First-principles data

Task: estimate the r²SCAN+rVV10 result for the reaction O-MoCl4* + H2O2 → O-MoCl3(OOH)* + HCl (co-reactant's ligand exchange; following O-H* + MoCl5 → O-MoCl4* + HCl; the grafted Mo is bonded to one O of the surface) on α-cristobalite SiO2(101) terminated by 4.9 non-geminal single silanol groups per nm² (A = 1.63 nm² per surface cell) (remark: the saddle may be that of another motion).
Answer: d(Mo–O) at the TS (bond formed) 1.89 angstrom, d(H–O) at the TS (bond formed) 0.96 angstrom, d(H–Cl) at the TS (bond formed) 1.29 angstrom, TS bond length of the shorter of the two O–H bonds that are cleaved 2.21 angstrom, R(O-H) in the transition-state geometry, longer of the two bonds broken 2.68 angstrom and d(Mo–Cl) at the TS (bond cleaved) 2.72 angstrom